{"compound": "Mg3N6W2", "space_group": "I4/mmm", "method": "PET-MAD-S 1.6 (machine-learned potential)", "lowest optical phonon at the zone centre (negative if imaginary) [cm⁻¹]": -154.5}
{"compound": "ordered CdS0.6Te0.4", "space_group": "Imm2", "method": "Stillinger-Weber (force field)", "remark": "without LO-TO splitting", "highest zone-center phonon frequency [cm⁻¹]": 365}